Calculated properties

Formula & System & Functional & Remark & Bader charge of that N [e] \\
\hline
N_O in amorphous In-Ga-Zn-O (In:Ga:Zn = 1:1:4) & charge 0, with N bonded to Zn at 1.99 Å, Zn at 2.01 Å, Zn at 2.03 Å, Zn at 2.08 Å & r2SCAN & a learned potential made the glass & -1.23 \\
N_O in a-InGaZnO4 & defect charge state 0, N forming bonds of 1.95 Å with Zn and of 2.09 and 2.14 Å with In & r2SCAN & a learned potential made the glass & -1.05 \\
N on O's site in amorphous In-Zn oxide (In:Zn = 1:3) & charge 0, with N bonded to Zn at 1.95 Å, Zn at 1.97 Å, Zn at 2.01 Å, In at 2.07 Å & r2SCAN & a learned potential made the glass & -1.26 \\
N_O in amorphous In-Ga-Zn-O (In:Ga:Zn = 5:1:3) & defect charge state 0, N forming bonds of 2.02 Å with Zn and of 2.13 and 2.14 Å with In & r2SCAN & a learned potential made the glass & -1.11 \\
N on O's site in amorphous Ga-Zn oxide (Ga:Zn = 2:1) & charge 0, with N bonded to Ga at 1.89 Å, Ga at 1.90 Å, Ga at 1.93 Å & r2SCAN & a learned potential made the glass & -1.17 \\
N on O's site in amorphous In-Ga-Zn oxide (In:Ga:Zn = 3:1:1) & charge 0, with N bonded to Zn at 1.91 Å, In at 2.04 Å, In at 2.05 Å & r2SCAN & a learned potential made the glass & -1.10 \\
N_O in amorphous In-Ga oxide (In:Ga = 2:1) & in the 0 charge state, N bonding to Ga, Ga and In at 1.91, 1.93 and 2.23 Å, respectively & r2SCAN & a learned potential made the glass & -1.19 \\
N_O in amorphous In-Ga-Zn-O (In:Ga:Zn = 3:1:2) & charge 0, with N bonded to In at 2.11 Å, In at 2.23 Å, In at 2.28 Å, In at 2.29 Å & r2SCAN & a learned potential made the glass & -1.18 \\
N_O in amorphous In-Ga-Zn-O (In:Ga:Zn = 2:1:3) & in the 0 charge state, N bonding to Zn, Zn and In at 1.89, 1.93 and 2.10 Å, respectively & r2SCAN & a learned potential made the glass & -1.11 \\
N_O in amorphous In-Ga oxide (In:Ga = 1:1) & defect charge state 0, N forming bonds of 1.84 Å with Ga and of 2.10 and 2.15 Å with In & r2SCAN & a learned potential made the glass & -1.15 \\
N on O's site in amorphous In-Ga-Zn oxide (In:Ga:Zn = 2:2:1) & charge 0, with N bonded to Ga at 1.90 Å, Ga at 1.95 Å, In at 2.17 Å & r2SCAN & a learned potential made the glass & -1.16 \\
N on O's site in amorphous In-Zn oxide (In:Zn = 1:5) & charge 0, with N bonded to Zn at 1.89 Å, Zn at 1.90 Å, Zn at 1.91 Å, In at 2.25 Å & r2SCAN & a learned potential made the glass & -1.31 \\
N_O in amorphous In-Zn oxide (In:Zn = 2:1) & q = 0, N bound to In (2.08 Å), In (2.11 Å) and In (2.16 Å) & r2SCAN & a learned potential made the glass & -1.12 \\
N_O in a-In2O3 & q = 0, N bound to In (2.06 Å), In (2.10 Å) and In (2.13 Å) & r2SCAN & a learned potential made the glass & -1.08 \\
N_O in amorphous In-Zn oxide (In:Zn = 1:1) & charge 0, with N bonded to Zn at 1.99 Å, Zn at 2.01 Å, In at 2.09 Å, In at 2.24 Å & r2SCAN & a learned potential made the glass & -1.19 \\
N_O in amorphous In-Ga-Zn-O (In:Ga:Zn = 2:1:2) & charge 0, with N bonded to Zn at 1.90 Å, Ga at 1.90 Å, Zn at 1.91 Å & r2SCAN & a learned potential made the glass & -1.18 \\